Calculations on Co(CH3C(O)CHC(CH2)O)(acac)2 adsorbed on Co/Si-terminated CoSi(100) (acac: acetylacetonate) with rev-vdW-DF2 yield a shortest bond from adsorbate Co to surface Si of 2.40 Å, a shortest bond from adsorbate Co to surface Co of 2.76 Å, a shortest bond from adsorbate C to surface Co of 2.10 Å, a shortest bond from adsorbate O to surface Si of 1.72 Å, a shortest bond from adsorbate O to surface Co of 1.98 Å and a longest C-C bond length within the adsorbate of 1.50 Å.